{"formula": "amorphous InZnO_x (In/Zn = 1/5)", "case": "Zn atom (with a share of the trapped electrons; neighbours O at 1.94, 1.98 and 1.99 Å; nearest metal In at 2.72 Å; 2.77 Å from the defect) at interstitial H (charge -1; as a hydroxyl; nearest metals Zn at 2.4 Å, Zn at 2.4 Å, Zn at 2.6 Å, Zn at 2.8 Å and In at 2.9 Å)", "xc": "r2SCAN", "remark": "such values missed their lab check; a learned potential made the glass; it may ionize in a larger cell; metals trap two of the electrons, and in HSE06 such forms are almost never as stable as charge +1", "⁶⁷Zn quadrupolar coupling constant C_Q [MHz]": -12.6, "EFG tensor asymmetry": 0.86}
{"formula": "non-crystalline InGaZnO₄", "case": "Zn atom (bonded to 4 O; 3.58 Å from the defect) at an O vacancy with one H 2.1 Å away (charge -1; as H on metal; the missing O was bonded to 1 Ga and 2 Zn; the metals nearest to the vacant site are Zn at 1.4 Å, Ga at 1.6 Å, Zn at 2.8 Å, Zn at 3.4 Å and Zn at 3.6 Å)", "xc": "HSE06 on r2SCAN geometries", "remark": "such values missed their lab check; a learned potential made the glass; metals trap two of the electrons, and in HSE06 such forms are almost never as stable as charge +1", "⁶⁷Zn quadrupolar coupling constant C_Q [MHz]": 44.6}
{"formula": "amorphous Ga-Zn oxide (Ga:Zn = 1:5)", "case": "Zn atom (bonded to 3 O; to 4 O without the defect; 1.49 Å from the defect) at an O vacancy (charge 0; the missing O was bonded to 1 Ga and 2 Zn; nearest metals Ga at 1.5 Å, Zn at 1.5 Å, Zn at 1.8 Å, Ga at 3.1 Å and Zn at 3.2 Å)", "xc": "HSE06 on r2SCAN geometries", "remark": "such values missed their lab check; a learned potential made the glass", "⁶⁷Zn quadrupolar coupling constant C_Q [MHz]": 7.3}
{"formula": "amorphous InZnO_x (In/Zn = 1/2)", "case": "Zn atom (bonded to 4 O at 1.88 to 2.06 Å), pristine, quenched model 4", "xc": "r2SCAN", "remark": "such values missed their lab check; a learned potential made the glass", "⁶⁷Zn quadrupolar coupling constant C_Q [MHz]": -18.3, "EFG tensor asymmetry": 0.77}
{"formula": "amorphous GaZnO_x (Ga/Zn = 1/2)", "case": "Zn atom (bonded to 4 O; 3.72 Å from the defect) at an O vacancy holding one H (charge +1; as H on metal; the missing O was bonded to 2 Ga and 1 Zn; nearest metals Ga at 2.1 Å, Zn at 2.3 Å, Ga at 2.4 Å, Ga at 3.0 Å and Zn at 3.2 Å)", "xc": "HSE06 on r2SCAN geometries", "remark": "such values missed their lab check; a learned potential made the glass; includes a lasting rearrangement of the glass", "⁶⁷Zn quadrupolar coupling constant C_Q [MHz]": 33.0}
{"formula": "amorphous InZnO_x (In/Zn = 1/3)", "case": "Zn atom (bonded to 4 O; 3.54 Å from the defect) at interstitial H (charge +1; as a hydroxyl; nearest metals Zn at 2.4 Å, In at 2.5 Å, Zn at 2.5 Å, In at 2.6 Å and Zn at 3.0 Å)", "xc": "r2SCAN", "remark": "such values missed their lab check; a learned potential made the glass", "⁶⁷Zn quadrupolar coupling constant C_Q [MHz]": 36.3, "EFG tensor asymmetry": 0.44}
{"formula": "amorphous In-Ga-Zn-O (In:Ga:Zn = 2:1:3)", "case": "Zn atom (bonded to 4 O; 3.77 Å from the defect) at interstitial H (charge +1; as a hydroxyl; nearest metals Zn at 2.3 Å, Ga at 2.5 Å, Ga at 2.6 Å, In at 2.6 Å and In at 2.9 Å)", "xc": "HSE06 on r2SCAN geometries", "remark": "such values missed their lab check; a learned potential made the glass", "⁶⁷Zn quadrupolar coupling constant C_Q [MHz]": 20.9}
{"formula": "amorphous In-Ga-Zn-O (In:Ga:Zn = 1:3:6)", "case": "Zn atom (bonded to 4 O at 1.88 to 2.00 Å), pristine, quenched model 5", "xc": "HSE06 on r2SCAN geometries", "remark": "such values missed their lab check; a learned potential made the glass", "⁶⁷Zn quadrupolar coupling constant C_Q [MHz]": -19.6}